DFT results

We ran r2SCAN with HSE06 band edges on a chlorine dopant on an oxygen site in ZrMg6O8 [Fm-3m] (site 24e at 0.24 0 0) (remark: further charges may be stable; The perfect crystal gains by a distortion that a defect or a carrier set off in another calculation, so it is probably unstable at 0 K, and these numbers are for the undistorted form) and found that its unpaired electrons (charge +1) is 0.00 and its unpaired electrons (charge 0) is 1.
We ran r2SCAN with HSE06 band edges on Rh vacancy in Sr2RhTaO6 [I4/m] (remark: further charges may be stable) and found that its unpaired electrons (charge -2) is 1 and its unpaired electrons (charge -3) is 0.00.
We ran r2SCAN with HSE06 band edges on the oxygen vacancy in BaSi2O2N2 [Pbcn] (remark: further charges may be stable) and found that its unpaired electrons (charge +2) is 0.00, its unpaired electrons (charge +1) is 1 and its unpaired electrons (charge 0) is 0.00.
We ran r2SCAN with HSE06 band edges on antisite sulfur on the zinc sublattice in ZnHgS2 [Cm] (site 2a at 0.49 0 0.48) (remark: further charges may be stable) and found that its unpaired electrons (charge +3) is 1, its unpaired electrons (charge +2) is 0.00, its unpaired electrons (charge +1) is 1 and its unpaired electrons (charge 0) is 0.00.
We ran r2SCAN with HSE06 band edges on a lanthanum dopant on a calcium site in Ca4P6O19 [P-1] (site 2i at 0.19 0.01 0.63) and found that its unpaired electrons (charge +1) is 0.00, its unpaired electrons (charge -1) is 0.00, its unpaired electrons (charge -2) is 1 and its unpaired electrons (charge -3) is 0.00.
When Li on Zn's site in BiZn2VO6 [P-1] (site 2i at 0.28 0.39 0.67) is calculated with r2SCAN with HSE06 band edges, the unpaired electrons (charge +1) is 0.00, the unpaired electrons (charge 0) is 1 and the unpaired electrons (charge -1) is 0.00.
We ran r2SCAN with HSE06 band edges on the nitrogen vacancy in Al2BeSiN4 [I-42m] and found that its unpaired electrons (charge +3) is 0.00, its unpaired electrons (charge +2) is 1, its unpaired electrons (charge +1) is 0.00 and its unpaired electrons (charge 0) is 1.
We ran r2SCAN with HSE06 band edges on a chlorine dopant on an oxygen site in AlVO4 (aluminum vanadate) [P-1] (site 2i at 0.48 0.38 0.29) (remark: further charges may be stable) and found that its unpaired electrons (charge +1) is 0.00 and its unpaired electrons (charge 0) is 1.
We ran r2SCAN with HSE06 band edges on an aluminum dopant on a magnesium site in MgCN2 (magnesium cyanamide) [P63/mmc] (remark: further charges may be stable) and found that its unpaired electrons (charge +1) is 0.00, its unpaired electrons (charge 0) is 1 and its unpaired electrons (charge -1) is 0.00.
We ran r2SCAN with HSE06 band edges on a carbon dopant on an oxygen site in Sn2O(SO4) (tin(II) oxysulfate) [P-421c] (site 8e at 0.17 0.19 0.65) and found that its unpaired electrons (charge +4) is 0.00, its unpaired electrons (charge +2) is 0.00, its unpaired electrons (charge +1) is 1, its unpaired electrons (charge -1) is 1 and its unpaired electrons (charge -2) is 0.00.
When Ag on Zn's site in Ag2ZnSnS4 [I-4] is calculated with r2SCAN with HSE06 band edges (remark: further charges may be stable), the unpaired electrons (charge 0) is 1 and the unpaired electrons (charge -1) is 0.00.
When O vacancy in CaAl2O(BO3)2 [R-3c] (site 6a at 0 0 0.25) is calculated with r2SCAN with HSE06 band edges (remark: further charges may be stable), the unpaired electrons (charge +2) is 0.00, the unpaired electrons (charge +1) is 1 and the unpaired electrons (charge 0) is 0.00.
We ran r2SCAN with HSE06 band edges on antisite cadmium on the cesium sublattice in CdCsP3O9 [Pnma] and found that its unpaired electrons (charge +1) is 0.00, its unpaired electrons (charge 0) is 1 and its unpaired electrons (charge -1) is 0.00.
We ran r2SCAN with HSE06 band edges on a lanthanum dopant on a barium site in tetragonal double perovskite barium yttrium tantalate (remark: further charges may be stable) and found that its unpaired electrons (charge +1) is 0.00 and its unpaired electrons (charge 0) is 1.
When the molybdenum self-interstitial in MoIn2O6 [P42/mnm] is calculated with r2SCAN with HSE06 band edges (remark: further charges may be stable), the unpaired electrons (charge +6) is 0.00 and the unpaired electrons (charge +5) is 1.
When Mg on Al's site in Ga3Al2P3S3 [Pmm2] is calculated with r2SCAN with HSE06 band edges (remark: further charges may be stable), the unpaired electrons (charge 0) is 1 and the unpaired electrons (charge -1) is 0.00.
We ran r2SCAN with HSE06 band edges on a niobium dopant on a titanium site in Ti3Sr2O8 [C2/m] (site 4h at 0 0.27 0.5) (remark: further charges may be stable) and found that its unpaired electrons (charge +1) is 0.00 and its unpaired electrons (charge 0) is 1.
We ran r2SCAN with HSE06 band edges on the oxygen self-interstitial in karrooite (magnesium dititanate) (remark: further charges may be stable) and found that its unpaired electrons (charge +3) is 1, its unpaired electrons (charge +2) is 0.00, its unpaired electrons (charge +1) is 1, its unpaired electrons (charge 0) is 0.00 and its unpaired electrons (charge -2) is 0.00.
We ran r2SCAN with HSE06 band edges on Pb on Bi's site in Bi2Si3O9 [P63/m] and found that its unpaired electrons (charge +1) is 0.00, its unpaired electrons (charge 0) is 1 and its unpaired electrons (charge -1) is 0.00.
We ran r2SCAN with HSE06 band edges on a chlorine dopant on an oxygen site in La2O2Te (lanthanum oxytelluride) [I4/mmm] (remark: further charges may be stable) and found that its unpaired electrons (charge +1) is 0.00 and its unpaired electrons (charge 0) is 1.
We ran r2SCAN with HSE06 band edges on Ca vacancy in Ca3Al2Si3O12 [Ia-3d] (remark: further charges may be stable) and found that its unpaired electrons (charge -1) is 1 and its unpaired electrons (charge -2) is 0.00.
When a carbon dopant on a nitrogen site in Al3GaN4 [Pm] (site 1a at 0.39 0 1.0) is calculated with r2SCAN with HSE06 band edges, the unpaired electrons (charge +2) is 3, the unpaired electrons (charge +1) is 2, the unpaired electrons (charge 0) is 1 and the unpaired electrons (charge -1) is 0.00.
When antisite phosphorus on the aluminum sublattice in AlGa3P4 [P-43m] is calculated with r2SCAN with HSE06 band edges, the unpaired electrons (charge +2) is 0.00, the unpaired electrons (charge +1) is 1, the unpaired electrons (charge 0) is 0.00 and the unpaired electrons (charge -1) is 1.
When the gallium vacancy in Ga2ZnGeN4 [I-42m] is calculated with r2SCAN with HSE06 band edges, the unpaired electrons (charge -3) is 0.00.